Calculated properties

| Formula | System | Functional | Remark | Result |
|---|---|---|---|---|
| reaction Ru(cymene)(chd)* → Ru(cyclo[C(CH(CH3)2)CHCHC(CH2)CHCH])(chd)* + H* on Ru(0001) precovered with 10.1 H per nm² | 1.59 nm² cell, chd: 1,3-cyclohexadiene, cymene: p-cymene | harmonic transition-state theory on optB88-vdW//rev-vdW-DF2 | the same calculation in rev-vdW-DF2 missed its lab check on clean surfaces' barriers; the search may have missed a lower arrangement of the layer; any barrier to entering the layer is left out; may be too fast, as any rise to the separated fragments isn't counted | decadic logarithm of the reactive sticking coefficient at 300 °C in the absence of blocking by the layer 0.0 |
| w-Al<sub>0.833</sub>B<sub>0.167</sub>N with a 180° domain wall on (21-30) | kinked IDB*, kink spacing 2½ cells, migrating by kink motion, single random configuration of 216 sites | PBEsol on r2SCAN+rVV10 geometries | not checked against measurements; a lower form on the path isn't counted | domain wall energy 311 mJ/m² |